Simulation summary

With DFT-HSE06, we obtain for an O vacancy near the interface of amorphous HfO2 on amorphous Al2O3 (4.1 Å into the amorphous Al2O3 from interface 1, at a site bonded to 3 Al) (remark: one site in one model; a metastable level; a nearby site is lower; a lower state of another sort isn't counted; not converged with the cell's size; a lower structure may be missing; this method missed its lab check) an E(+2/+1) − EV, with EV of amorphous HfO2 of 4.16 eV, a thermodynamic transition level (+2/+1), energy below the conduction band minimum of amorphous HfO2 of 1.39 eV, an E(+2/+1) − EV, with EV of amorphous Al2O3 of 4.16 eV and a thermodynamic transition level (+2/+1), energy below the conduction band minimum of amorphous Al2O3 of 1.28 eV. Calculations on O vacancy with 2 added H atoms near the amorphous HfO2/amorphous SiO2 interface (1.2 angstroms inside the HfO2 (amorphous) from interface 1) with DFT-HSE06 (remark: one site in one model; a metastable level; the passivant doesn't stay bonded at the defect; this method missed its lab check) yield an E(+4/+3) − EV, with EV of amorphous HfO2 of 4.12 eV and an E(+3/+2) − EV, with EV of amorphous HfO2 of 1.55 eV.